compound & case & functional & remark & result \\
\hline
amorphous In-Ga-O with In:Ga = 1:5 & In atom (with a share of the trapped electrons; neighbours O at 2.17, 2.21, 2.24, 2.32 and 2.33 Å; nearest metal Ga at 2.66 Å; 1.94 Å from the defect) at an O vacancy holding one H (charge -1; as H on metal; the missing O was bonded to 1 In and 2 Ga; nearest metals Ga at 1.7 Å, In at 1.9 Å, Ga at 2.1 Å, Ga at 3.1 Å and Ga at 3.6 Å) & HSE06 ΔSCF on r2SCAN geometries & not checked against measurements; a learned potential made the glass; metals trap two of the electrons, and in HSE06 such forms are almost never as stable as charge +1; without the cell's charged background, about 0.2 eV higher per unit of positive charge & core-level In 3d binding-energy shift (relative to its element's mean in the defect-free film) -0.42 eV \\
a-HfO2 on a-In3GaZn2O8 & In atom (bonded to 5 O at 2.09 to 2.25 Å; 2.4 Å from the defect's centre; 0.5 Å into the amorphous In3GaZn2O8 from the interface) at an O vacancy with added 2 H (charge +4; 2.1 Å into the amorphous In3GaZn2O8 from the interface) in a stack & r2SCAN ΔSCF on HSE06 geometries & atoms' shifts narrowly missed their lab check; one small model of the interface; includes a wider rearrangement of the stack; the passivant doesn't stay bonded at the defect & core-level In 3d binding-energy shift (relative to the mean line inside the amorphous In3GaZn2O8 without the defect) 1.37 eV \\